Q: What does r2SCAN+rVV10 give for the reaction Cr* + 3 HCOOH(g) → Cr vacancy holding 3 H + Cr(HCOO)3(g) at a top Cr atom (originally bonded to 5 O) on pristine Cr2O3(01-12) surface (1.32 nm² cell) (remark: this method missed its lab check on which materials etch; the last uptake includes an O atom's return to its site)?
A: The energy change of the overall reaction per etched atom is -1.15 eV.

Q: What does PBE0-D3(BJ) on r2SCAN+rVV10 geometries give for the reaction Si-N + H2 → Si-H + H-N of one molecule with one Si-N bond in hydrogenated a-SiCN containing 21 atom % H (Si46N32C26H28 supercell) (at one 1.79 Å bond picked as typical, with the attacked Si bonded to 4 N, and the leaving N to 3 Si at angles of 115° and 124° to the bond) (remark: not checked against measurements; the glass is a bond-switching model; this glass's gap and easiest reactions may be those of defects)?
A: The E(pre-reaction complex) − E(empty glass) − E(free molecule) is 0.36 eV.